Calculated properties

Calculations on HgSnI₂ (R3m, No. 160) with r2SCAN+rVV10 shifted to the HSE06 gap yield a refractive index at 589 nm (across c) of 3.00 and a refractive index at 589 nm (along c) of 3.14.